DFT results

formula  space group  case  functional  result  experimental value
ordered CoSn0.25Si1.75  P-43m, No. 215  -  r2SCAN-L  atomic volume 13 Å3/atom  -
beta-aluminum titanate  Cmcm, No. 63  (100) in-plane biaxial strain of +0.75%  r2SCAN+D3(BJ)-ATM  average electronic part of the relative permittivity 3.854; isotropically averaged refractive index n(λ → ∞) 1.963  unstrained Al2TiO5 (Cmcm): refractive index = 2.06 (at 589 nm, greatest principal value)